The reaction O-[C3H9Si]* + SiH(NMe2)3 → O-SiH(NMe2)2* + [C3H9Si]NMe2 (SiH(NMe2)3 = tris(dimethylamino)silane) at a full inhibitor layer of (dimethylamino)trimethylsilane (bound by SiMe3(NMe2) + H* → SiC3H9* + C2H7N; 2.8 per nm²) on amorphous SiO2 with 4.1 OH per nm² (1.45 nm² cell) was studied in r2SCAN+rVV10 (remark: one patch of a glass that a learned potential made; the slab has a lower form), where its transition-state Si-N distance of the reacting pairs, shorter of the two equals 1.91 Å, its max of the two reacting Si-N distances at the TS equals 1.96 Å, its transition-state Si-O distance of the reacting pairs, shorter of the two equals 2.09 Å and its max of the two reacting Si-O distances at the TS equals 2.17 Å.